Computed values

crystal  symmetry  case  theory  result
3R-MoTe2  -  at a pressure of 3 GPa  PBEsol+DMFT  highest long-lived on-site d-electron moment in the paramagnetic (PM) phase 0.000 Bohr magnetons; maximum short-time (τ = 0) d-shell moment 1.779 Bohr magnetons
TiMoN  No. 123  -  PBEsol+DMFT  highest long-lived on-site d-electron moment in the paramagnetic (PM) phase 0.194 Bohr magnetons; maximum short-time (τ = 0) d-shell moment 1.786 Bohr magnetons; quasiparticle mass enhancement 1.177
VCrIr3Fe3  P-6m2  -  PBEsol+DMFT  highest long-lived on-site d-electron moment in the paramagnetic (PM) phase 1.006 Bohr magnetons; maximum short-time (τ = 0) d-shell moment 2.280 Bohr magnetons; quasiparticle mass enhancement 1.922
LaPd2GeSi  No. 107  -  PBEsol+DMFT  highest long-lived on-site d-electron moment in the paramagnetic (PM) phase 0.010 Bohr magnetons; maximum short-time (τ = 0) d-shell moment 0.749 Bohr magnetons; quasiparticle mass enhancement 1.013
CuV2Te4  No. 12  -  PBEsol+DMFT  highest long-lived on-site d-electron moment in the paramagnetic (PM) phase 2.194 Bohr magnetons; maximum short-time (τ = 0) d-shell moment 2.698 Bohr magnetons
Fe6Co4MnNi  No. 12  -  PBEsol+DMFT  highest long-lived on-site d-electron moment in the paramagnetic (PM) phase 2.229 Bohr magnetons; maximum short-time (τ = 0) d-shell moment 2.865 Bohr magnetons
NaNb3O8  No. 15  -  PBEsol+DMFT  highest long-lived on-site d-electron moment in the paramagnetic (PM) phase 0.024 Bohr magnetons; maximum short-time (τ = 0) d-shell moment 1.363 Bohr magnetons
TaNb2N3  No. 123  -  PBEsol+DMFT  highest long-lived on-site d-electron moment in the paramagnetic (PM) phase 0.147 Bohr magnetons; maximum short-time (τ = 0) d-shell moment 1.615 Bohr magnetons; quasiparticle mass enhancement 1.073
La2Pd2Ge  No. 71  -  PBEsol+DMFT  highest long-lived on-site d-electron moment in the paramagnetic (PM) phase 0.000 Bohr magnetons; maximum short-time (τ = 0) d-shell moment 0.750 Bohr magnetons; quasiparticle mass enhancement 1.008
VMg3Se4  No. 215  -  PBEsol+DMFT  highest long-lived on-site d-electron moment in the paramagnetic (PM) phase 2.886 Bohr magnetons; maximum short-time (τ = 0) d-shell moment 3.047 Bohr magnetons
Mo2AuC  No. 194  -  PBEsol+DMFT  highest long-lived on-site d-electron moment in the paramagnetic (PM) phase 0.132 Bohr magnetons; maximum short-time (τ = 0) d-shell moment 1.762 Bohr magnetons; quasiparticle mass enhancement 1.099
MgTi2Pt2  No. 71  -  PBEsol+DMFT  highest long-lived on-site d-electron moment in the paramagnetic (PM) phase 0.392 Bohr magnetons; maximum short-time (τ = 0) d-shell moment 1.662 Bohr magnetons; quasiparticle mass enhancement 1.377
MnAl  No. 221  -  PBEsol+DMFT  highest long-lived on-site d-electron moment in the paramagnetic (PM) phase 2.516 Bohr magnetons; maximum short-time (τ = 0) d-shell moment 2.933 Bohr magnetons
Hf4RhCd  No. 123  -  PBEsol+DMFT  highest long-lived on-site d-electron moment in the paramagnetic (PM) phase 0.061 Bohr magnetons; maximum short-time (τ = 0) d-shell moment 1.223 Bohr magnetons; quasiparticle mass enhancement 1.022
NiCuAl  No. 74  -  PBEsol+DMFT  highest long-lived on-site d-electron moment in the paramagnetic (PM) phase 0.086 Bohr magnetons; maximum short-time (τ = 0) d-shell moment 0.991 Bohr magnetons; quasiparticle mass enhancement 1.338
Ta3V2W  No. 65  in the unit cell of Ta3Nb2W  PBEsol+DMFT  highest long-lived on-site d-electron moment in the paramagnetic (PM) phase 0.706 Bohr magnetons; maximum short-time (τ = 0) d-shell moment 2.011 Bohr magnetons; quasiparticle mass enhancement 1.402
Co4Al5Si3  No. 215  -  PBEsol+DMFT  highest long-lived on-site d-electron moment in the paramagnetic (PM) phase 0.117 Bohr magnetons; maximum short-time (τ = 0) d-shell moment 1.289 Bohr magnetons; quasiparticle mass enhancement 1.213
VRh  No. 123  -  PBEsol+DMFT  highest long-lived on-site d-electron moment in the paramagnetic (PM) phase 0.387 Bohr magnetons; maximum short-time (τ = 0) d-shell moment 1.922 Bohr magnetons; quasiparticle mass enhancement 1.370
Rb3NbSeTe3  No. 160  -  PBEsol+DMFT  highest long-lived on-site d-electron moment in the paramagnetic (PM) phase 0.075 Bohr magnetons; maximum short-time (τ = 0) d-shell moment 1.695 Bohr magnetons
TiTaMg2  No. 123  -  PBEsol+DMFT  highest long-lived on-site d-electron moment in the paramagnetic (PM) phase 0.798 Bohr magnetons; maximum short-time (τ = 0) d-shell moment 1.901 Bohr magnetons; quasiparticle mass enhancement 1.496
MnCr2CuN  No. 123  -  PBEsol+DMFT  highest long-lived on-site d-electron moment in the paramagnetic (PM) phase 3.443 Bohr magnetons; maximum short-time (τ = 0) d-shell moment 3.634 Bohr magnetons
PdAu2Zn  No. 119  -  PBEsol+DMFT  highest long-lived on-site d-electron moment in the paramagnetic (PM) phase 0.011 Bohr magnetons; maximum short-time (τ = 0) d-shell moment 0.584 Bohr magnetons; quasiparticle mass enhancement 1.006
Ba2CuO3  No. 71  -  PBEsol+DMFT  highest long-lived on-site d-electron moment in the paramagnetic (PM) phase 0.051 Bohr magnetons; maximum short-time (τ = 0) d-shell moment 0.682 Bohr magnetons; quasiparticle mass enhancement 1.185
Mn3Pb  No. 225  in the unit cell of Mn3Ge  PBEsol+DMFT  highest long-lived on-site d-electron moment in the paramagnetic (PM) phase 2.812 Bohr magnetons; maximum short-time (τ = 0) d-shell moment 3.130 Bohr magnetons